| formula | case | method | result |
|---|---|---|---|
| gas-phase silylation Ru(Me-amd)2(CO)2 + SiH2Cl2 → Ru(Me-amd)(SiHCl2)(CO)2 + HMe-amd | HMe-amd: N,N'-dimethylacetamidine, Me-amd: N,N'-dimethylacetamidinate | ωB97X-D3(BJ) | length of the newly formed H–N bond in the second product 1.00 angstrom; Mayer bond order of the new H-N bond in the second product 0.97 |
| product complex of the gas-phase protolysis Hf(N(CH3)2)4 + (CH3)3CNH2 → Hf((CH3)3CNH)(N(CH3)2)3 + HN(CH3)2 | spin multiplicity 1 | ωB97X-D3(BJ) | d(H–N) for the bond formed by the reaction 1.02 angstrom; bond order (Mayer) of the H–N bond formed on going from reactants to products 0.94 |
| gas-phase product complex Ti(N(CH3)2)3(OOH)·HN(CH3)2 from the protonolysis Ti(N(CH3)2)4 + H2O2 | spin multiplicity 1 | ωB97X-D3(BJ) | d(H–N) for the bond formed by the reaction 1.02 angstrom; bond order (Mayer) of the H–N bond formed on going from reactants to products 0.94 |